DFT results

Task: estimate the RPBE result for MeSH adsorbed on Mo(110), with half a layer of O in threefold hollows (2×1) (adsorbed without dissociation, 0.89/nm²) (remark: at best metastable, as a reacted form is lower in r2SCAN+rVV10).
Answer: shortest bond from adsorbate S to surface Mo 2.68 Å

Task: estimate the rev-vdW-DF2 result for thiophene adsorbed on bare β-Mo2N(001) (adsorbed without dissociation, 0.69/nm²) (remark: the surface is metastable, as it has a lower form).
Answer: shortest bond from adsorbate S to surface Mo 2.53 Å